DFT results

Ce₂N₄NpU in #10 by r2SCAN meta-GGA => avg. Bader charge (Ce) 1.53 e, avg. Bader charge (U) 2.05 e, avg. Bader charge (Np) 1.83 e, avg. Bader charge (N) -1.74 e